Compound & Case & Functional & Remark & Result \\
\hline
non-crystalline InGaZnO$_4$ with 6.9 surface OH groups per square nanometer & inhibitor layer of butanethiol (bound by BuSH + OH* → C4H9S* + H2O), 1.16 nm² cell & HSE06-D3(BJ)//r²SCAN+rVV10 & r2SCAN+rVV10 missed its lab check on layers' densities and losses; one patch of a glass that a learned potential made; the slab has a lower form & coverage-dependent reaction energy per added molecule (0 to 0.9 molecules per nm²) -0.96 eV; coverage-dependent reaction energy per added molecule (0.9 to 1.7 molecules per nm²) -0.78 eV; coverage-dependent reaction energy per added molecule (1.7 to 2.6 molecules per nm²) -0.71 eV; coverage-dependent reaction energy per added molecule (2.6 to 3.4 molecules per nm²) -0.79 eV; coverage-dependent reaction energy per added molecule (3.4 to 4.3 molecules per nm²) -0.40 eV; coverage-dependent reaction energy per added molecule (4.3 to 5.2 molecules per nm²) -0.32 eV \\
H-passivated Si(111) surface with one H per top-layer Si & ordered monolayer of the alkene C14H25F3 (Si-H* + R-CH=CH2 → Si-CH2CH2R*, R = 12,12,12-trifluorododecyl) & optB88-vdW on rev-vdW-DF2 geometries & not checked against measurements; a small difference, which magnifies errors & incremental reaction energy per added molecule (3.13 → 3.91 nm⁻², negative if exothermic) -3.1 eV \\
bare rutile TiO2(110) & ordered monolayer of the phosphonic acid C8H19O3P (R-PO(OH)2 → RPO3H* + H*, R = octyl, H* on a surface anion) & rev-vdW-DF2 & not checked against measurements; sensitive to the slab's thickness; a small difference, which magnifies errors; at one density or more, protons moved, so the layer isn't quite the equation's product & incremental reaction energy per added molecule (2.61 → 3.49 nm⁻², negative if exothermic) -2.3 eV \\
bare Cu2O(111) & ordered monolayer of the phosphonic acid C12H24F3O3P (R-PO(OH)2 → RPO3H* + H*, R = 12,12,12-trifluorododecyl, H* on a surface anion) & optB88-vdW on rev-vdW-DF2 geometries & not checked against measurements; a non-stoichiometric surface may be more stable; a small difference, which magnifies errors; at one density or more, includes a rearrangement of the surface; at one density or more, a proton has passed between the heads, so the equation gives their average form & incremental reaction energy per added molecule (2.15 → 3.23 nm⁻², negative if exothermic) -3.7 eV \\
amorphous Ta2O5 with 4.7 OH per nm² & inhibitor layer of butanethiol (bound by BuSH + OH* → C4H9S* + H2O), 1.27 nm² cell & optB88-vdW//r²SCAN+rVV10 & r2SCAN+rVV10 missed its lab check on layers' densities and losses; one patch of a glass that a learned potential made; the slab has a lower form & coverage-dependent reaction energy per added molecule (0 to 0.8 molecules per nm²) -0.34 eV; coverage-dependent reaction energy per added molecule (0.8 to 1.6 molecules per nm²) -0.19 eV; coverage-dependent reaction energy per added molecule (1.6 to 2.4 molecules per nm²) -0.02 eV \\
bare monoclinic HfO2(-111) & ordered monolayer of the amine C8H19N (R-NH2 → RNH2*, R = octyl) & BEEF-vdW on rev-vdW-DF2 geometries & not checked against measurements; a small difference, which magnifies errors & incremental reaction energy per added molecule (2.29 → 4.58 nm⁻², negative if exothermic) -0.7 eV \\
pristine (0001) face of the α polymorph of Al$_2$O$_3$ & ordered monolayer of the thiol C11H24OS (R-SH → RS* + H*, R = 11-hydroxyundecyl, H* on a surface anion) & optB88-vdW on rev-vdW-DF2 geometries & not checked against measurements; a small difference, which magnifies errors & incremental reaction energy per added molecule (2.56 → 3.41 nm⁻², negative if exothermic) -3.0 eV; incremental reaction energy per added molecule (3.41 → 5.11 nm⁻², negative if exothermic) -2.8 eV \\
methylated a-SiO$_2$ representing SiOCH, with surface densities of 2.8 nm⁻² for Si-CH$_3$ and 1.4 nm⁻² for OH & inhibitor layer of benzotriazole (bound by benzotriazole + OH* → C6H4N3* + H2O), 1.45 nm² cell & ωB97M-V//r²SCAN+rVV10 & r2SCAN+rVV10 missed its lab check on layers' densities and losses; another form might fill its gaps; one patch of a glass that a learned potential made; the full layer is unfavourable at 200 °C and 100 Pa; the slab may have a lower form; this layer may not form & coverage-dependent reaction energy per added molecule (0 to 0.7 molecules per nm²) 0.31 eV; coverage-dependent reaction energy per added molecule (0.7 to 1.4 molecules per nm²) 1.56 eV \\